Computed values

Compound & Space group & Case & Theory & Remark & Result \\
\hline
amorphous SiO2 with a surface OH concentration of 4.1 × 10¹⁴ cm⁻² & - & etch step (*O)3Si(OH) + HF(g) → (*O)3SiF + H2O(g) (HF replacing OH), at a site where one Si atom starts bonded to O at 1.59, O at 1.61, O at 1.64, O at 1.65 Å, 1.45 nm² cell & r2SCAN+rVV10 & this method missed its lab check on barriers; a lower path may exist; one patch of a glass that a learned potential made; one site of one small amorphous model; the surface is metastable, as it has a lower form & activation barrier (from the adsorbed state) 1.48 eV; transition-state energy (relative to the separated reactants) 0.74 eV; reverse barrier (from the adsorbed products) 1.61 eV \\
fluorite-type ScH2 & Fm-3m, #225 & r2SCAN structure & PBEsol + Boltzmann transport with a constant relaxation time & the same calculation in r2SCAN missed its lab check on Hall coefficients for a constant mean free path & ordinary weak-field Hall coefficient at 295 K (negative if electron-like) 0.461 ×10⁻¹⁰ m³/C \\
CCCCC* → CCC* + C2* on Al/Ni-terminated NiAl(110) & - & - & rev-vdW-DF2 & not checked against measurements & reaction energy (each species adsorbed separately) 0.22 eV \\
ligand loss from adsorbed Rh(cyclo[C(CHCH3)CHCHCHCH])(chd) to give Rh(chd)* and cyclo[C(CHCH3)CHCHCHCH]* on Rh(111) & - & chd: 1,3-cyclohexadiene & rev-vdW-DF2 & the barrier may be far too high, as the path may not begin at the reactant's lowest pose; the saddle is mainly another motion than the bond's breaking & Rh-C distance in the transition state (breaking bond) 2.20 Å; magnitude of the transition state's imaginary frequency (rigid slab) 94 cm-1; net Bader charge on the adsorbate in the transition state -0.26 e; zero-point correction to the forward barrier -0.09 eV \\